Simulation summary

Calculations on delta′-niobium mononitride (P6$_{3}$/mmc) (-0.8% (0001) biaxial strain) with DFT-PBEsol yield a lowest Γ-point phonon frequency excluding acoustic modes (imaginary reported as negative) of 183.3 cm^-1.